| crystal | system | theory | remark | result |
|---|---|---|---|---|
| H3PO4-mediated Si-O bond rupture of Si((CH2)3NH2)(OH)2-OSiH3 in aqueous solution, a cluster model of a low-dielectric-constant film or silane monolayer | 3 further explicit waters, etchant at 1 mol/L, associative path | PBE0-D3(BJ)/SMD//B3LYP-D4 | this method missed its lab check | Δ‡G at 25 °C (greatest increase from the reactants or any preceding local minimum) 57.2 kJ mol⁻¹; log10 of the per-bond transition state theory rate in s⁻¹ at 25 °C in 1 M etchant 2.8 |
| F⁻-induced Si–Ge bond scission in the SiGe model cluster Si(GeH3)(OH)F-GeH3 in water | 3 further explicit waters, etchant at 1 mol/L, associative path | LC-ωPBE-D3(BJ)/SMD//B3LYP-D4 | this method missed its lab check; ωB97M-V's barriers for Ge and SiGe are far above those from measured etch rates | Δ‡G at 25 °C (greatest increase from the reactants or any preceding local minimum) 54.3 kJ mol⁻¹; log10 of the per-bond transition state theory rate in s⁻¹ at 25 °C in 1 M etchant 3.3 |
| aqueous B(OH)2-OSi(OH)3 + H2O reaction (B-O cleavage, borosilicate glass cluster model) | 4 further explicit waters, in pure water, an alternative to the lowest path found, associative path | r2SCAN-D4/SMD//B3LYP-D4 | this method missed its lab check | Δ‡G at 25 °C (greatest increase from the reactants or any preceding local minimum) 44.4 kJ mol⁻¹ |
| F⁻-induced Ge–O bond scission in the GeO2 model cluster Ge(OH)3-OGe(OH)3 in water | 4 further explicit waters, etchant at 1 mol/L, associative path | ωB97M-V/C-PCM//B3LYP-D4 | this method missed its lab check | Δ‡G at 25 °C (greatest increase from the reactants or any preceding local minimum) 71.6 kJ mol⁻¹; log10 of the per-bond transition state theory rate in s⁻¹ at 25 °C in 1 M etchant 0.2 |
| Ge–Si bond oxidation reaction between Ge(OH)3-SiH3 (cluster representation of SiGe) and the aqueous H2O2/HF system | 3 further explicit waters, etchant at 1 mol/L, its parts already together, an alternative to the lowest path found, multistep oxidation | ωB97M-V/C-PCM//B3LYP-D4 | this method missed its lab check; rough, as a constrained structure stands in for a saddle; ωB97M-V's barriers for Ge and SiGe are far above those from measured etch rates | Δ‡G at 25 °C (greatest increase from the reactants or any preceding local minimum) 89.7 kJ mol⁻¹ |
| hydrolytic cleavage of the silicon–nitrogen bond of the SiCN model compound Si(CH2SiH3)(OH)2-NHSiH3 facilitated by aqueous NH3 | 3 further explicit waters, etchant at 1 mol/L, an alternative to the lowest path found, associative path | ωB97M-V/SMD//B3LYP-D4 | this method missed its lab check; ωB97M-V's Si-N barriers are far below those from measured etch rates | Δ‡G at 25 °C (greatest increase from the reactants or any preceding local minimum) 84.6 kJ mol⁻¹ |
| Hf–N bond cleavage in HfF3-NH2 (a cluster model of an oxidized hafnium nitride surface) by HCl in aqueous solution | 3 further explicit waters, etchant at 1 mol/L, its parts already together, a path on which the metal first binds the new group | LC-ωPBE-D3(BJ)/SMD//B3LYP-D4 | this method missed its lab check; the metal has fewer neighbors than in many solids, so may react far more easily than its film; the metal may hold too few waters; ωB97M-V's barriers on metals are below measured ones | Δ‡G at 25 °C (greatest increase from the reactants or any preceding local minimum) 47.6 kJ mol⁻¹; lg(k/s⁻¹) per bond from Eyring theory at 25 °C and c(preassociated etchant) = 1 mol/L 4.5 |
| Ge–Cl bond-breaking reaction of Ge(OH)3-Cl with HCl in water | 3 further explicit waters, etchant at 1 mol/L, its parts already together, associative path | ωB97M-V/C-PCM//B3LYP-D4 | this method missed its lab check | Δ‡G at 25 °C (greatest increase from the reactants or any preceding local minimum) 20.4 kJ mol⁻¹; lg(k/s⁻¹) per bond from Eyring theory at 25 °C and c(preassociated etchant) = 1 mol/L 9.2 |
| Si-N hydrolysis step in acidic wet etching of SiBN (modeled by the SiF3-NHBH2 cluster) with aqueous H3O⁺ | 3 further explicit waters, etchant at 1 mol/L, associative path | PBE0-D3(BJ)/SMD//B3LYP-D4 | this method missed its lab check; probably too high, as the hydronium must stay beside the bond; ωB97M-V's Si-N barriers are far below those from measured etch rates | Δ‡G at 25 °C (greatest increase from the reactants or any preceding local minimum) 96.5 kJ mol⁻¹; log10 of the per-bond transition state theory rate in s⁻¹ at 25 °C in 1 M etchant -4.1 |
| the aqueous cleavage of the Si-O bond of Si(OH)3-OH by H3PO4 | 4 further explicit waters, etchant at 1 mol/L, an alternative to the lowest path found, associative path | LC-ωPBE-D3(BJ)/SMD//B3LYP-D4 | this method missed its lab check | Δ‡G at 25 °C (greatest increase from the reactants or any preceding local minimum) 70.2 kJ mol⁻¹ |
| H3O⁺-assisted cleavage of the Ge–N bond in GeF3-NHGe(OH)3 (a model cluster for the oxidized germanium nitride surface) by HF in water | 3 further explicit waters, etchant at 1 mol/L, its parts already together, an alternative to the lowest path found, associative path | ωB97M-V/C-PCM//B3LYP-D4 | this method missed its lab check; rough, as a constrained structure stands in for a saddle | Δ‡G at 25 °C (greatest increase from the reactants or any preceding local minimum) 42.9 kJ mol⁻¹ |
| the aqueous cleavage of the Al-O bond of Al(OH)F(H2O)-OAl(OH)2(H2O) (a cluster model of Al2O3) by HCl | 3 further explicit waters, etchant at 1 mol/L, its parts already together, a path on which the metal first binds the new group | ωB97M-V/C-PCM//B3LYP-D4 | this method missed its lab check; the metal has fewer neighbors than in many solids, so may react far more easily than its film; the metal may hold too few waters; ωB97M-V's barriers on metals are below measured ones; forms with a further bridge, which can be much lower, were left out | Δ‡G at 25 °C (greatest increase from the reactants or any preceding local minimum) 63.1 kJ mol⁻¹; lg(k/s⁻¹) per bond from Eyring theory at 25 °C and c(preassociated etchant) = 1 mol/L 1.7 |
| aqueous oxidation of the Si-Si bond of Si(OH)3-SiH2CH3 (a cluster model of carbon-doped silicon) by H2O2 | 3 further explicit waters, etchant at 1 mol/L, an alternative to the lowest path found, multistep oxidation | ωB97M-V/C-PCM//B3LYP-D4 | this method missed its lab check | Δ‡G at 25 °C (greatest increase from the reactants or any preceding local minimum) 108.7 kJ mol⁻¹ |
| aqueous Ga(OH)2(H2O)-PH2 + H3PO4 reaction (Ga–P cleavage, GaP cluster model) | 2 further explicit waters, etchant at 1 mol/L, a path on which the metal first binds the new group | PBE0-D3(BJ)/SMD//B3LYP-D4 | this method missed its lab check; the metal has fewer neighbors than in many solids, so may react far more easily than its film; the metal may hold too few waters; ωB97M-V's barriers on metals are below measured ones | Δ‡G at 25 °C (greatest increase from the reactants or any preceding local minimum) 53.7 kJ mol⁻¹; log10 of the per-bond transition state theory rate in s⁻¹ at 25 °C in 1 M etchant 3.4 |
| the aqueous cleavage of the Si-Br bond of Si(SiH3)3-Br (a cluster model of silicon after a halogen's etch) by F⁻ | no further explicit waters, etchant at 1 mol/L, direct path with no adduct | PBE0-D3(BJ)/SMD//B3LYP-D4 | this method missed its lab check; rough, as its top isn't a saddle; with so few waters the barrier may be far off | Δ‡G at 25 °C (greatest increase from the reactants or any preceding local minimum) 22.9 kJ mol⁻¹; log10 of the per-bond transition state theory rate in s⁻¹ at 25 °C in 1 M etchant 8.8 |
| wet-etch reaction in which liquid water breaks the Si-Si bond of silicon modeled as a Si(SiH3)(OH)2-SiH3 cluster | 6 further explicit waters, in pure water, associative path | LC-ωPBE-D3(BJ)/SMD//B3LYP-D4 | this method missed its lab check | Δ‡G at 25 °C (greatest increase from the reactants or any preceding local minimum) 92.6 kJ mol⁻¹; per-bond log10 TST rate (rate in s⁻¹) in water alone at T = 25 °C -3.4 |
| HF/HCl attack on the Si–O bond of Si(NH2)3–OSiH3 (SiON cluster model) in water | 3 further explicit waters, etchant at 1 mol/L, its parts already together, an alternative to the lowest path found, associative path | ωB97M-V/SMD//B3LYP-D4 | this method missed its lab check | Δ‡G at 25 °C (greatest increase from the reactants or any preceding local minimum) 102.1 kJ mol⁻¹ |
| oxidation of the Si–H bond in the silicon cluster model SiH(SiH3)(OH)–H by aqueous H2O2 | 3 further explicit waters, etchant at 1 mol/L, multistep oxidation | ωB97M-V/SMD//B3LYP-D4 | this method missed its lab check | Δ‡G at 25 °C (greatest increase from the reactants or any preceding local minimum) 123.7 kJ mol⁻¹; log10 of the per-bond transition state theory rate in s⁻¹ at 25 °C in 1 M etchant -8.9; base-10 logarithm of the second-order rate constant per bond in L/(mol·s) from the Eyring equation at 25 °C and infinite dilution -8.9 |
| the aqueous cleavage of the Ge-Ge bond of Ge(GeH3)(OH)F-GeH3 (a cluster model of germanium) by HF2⁻ | 3 further explicit waters, etchant at 1 mol/L, associative path | LC-ωPBE-D3(BJ)/SMD//B3LYP-D4 | this method missed its lab check; ωB97M-V's barriers for Ge and SiGe are far above those from measured etch rates | Δ‡G at 25 °C (greatest increase from the reactants or any preceding local minimum) 145.4 kJ mol⁻¹; log10 of the per-bond transition state theory rate in s⁻¹ at 25 °C in 1 M etchant -12.7 |
| aqueous scission of the Si-Si bond in SiF2-Si by water, assisted by H3PO4, on the edge of a 10-atom silicon cage terminated with H, a cluster model of Si (100) | 3 further explicit waters, etchant at 1 mol/L, an alternative to the lowest path found, associative path | r2SCAN-D4/SMD//B3LYP-D4 | this method missed its lab check | Δ‡G at 25 °C (greatest increase from the reactants or any preceding local minimum) 78.8 kJ mol⁻¹ |
| the aqueous cleavage of the Ge-Si bond of GeH2(OH)-SiH3 (a cluster model of SiGe) by water (helped by NH3) | 3 further explicit waters, etchant at 1 mol/L, direct path with no adduct | PBE0-D3(BJ)/SMD//B3LYP-D4 | this method missed its lab check; ωB97M-V's barriers for Ge and SiGe are far above those from measured etch rates | Δ‡G at 25 °C (greatest increase from the reactants or any preceding local minimum) 122.4 kJ mol⁻¹; log10 of the per-bond transition state theory rate in s⁻¹ at 25 °C in 1 M etchant -8.7 |
| aqueous-phase reaction of H2O2 with the germanium silicate model cluster GeF3–OSi(OH)3 that breaks the Ge–O bond but preserves the O–O bond | 3 further explicit waters, etchant at 1 mol/L, an alternative to the lowest path found, associative path | r2SCAN-D4/SMD//B3LYP-D4 | this method missed its lab check; rough, as a constrained structure stands in for a saddle | Δ‡G at 25 °C (greatest increase from the reactants or any preceding local minimum) 40.9 kJ mol⁻¹ |
| attack of aqueous HF that severs the Zn–O bond of Zn(OH)(H2O)2–OIn(OH)2(H2O) (a molecular model of indium, gallium, zinc or tin oxides such as IGZO or ITO) | 3 further explicit waters, etchant at 1 mol/L, a path on which the metal first binds the new group | LC-ωPBE-D3(BJ)/SMD//B3LYP-D4 | this method missed its lab check; the metal has fewer neighbors than in many solids, so may react far more easily than its film; the metal may hold too few waters; ωB97M-V's barriers on metals are below measured ones; forms with a further bridge, which can be much lower, were left out | Δ‡G at 25 °C (greatest increase from the reactants or any preceding local minimum) 40.1 kJ mol⁻¹; log10 of the per-bond transition state theory rate in s⁻¹ at 25 °C in 1 M etchant 5.8 |
| OH⁻-induced splitting of GeH2(SiH3)-SiH3 (SiGe model cluster) at its Ge–Si bond under aqueous conditions | 4 further explicit waters, etchant at 1 mol/L, an alternative to the lowest path found, associative path | PBE0-D3(BJ)/SMD//B3LYP-D4 | this method missed its lab check; ωB97M-V's barriers for Ge and SiGe are far above those from measured etch rates | Δ‡G at 25 °C (greatest increase from the reactants or any preceding local minimum) 119.9 kJ mol⁻¹ |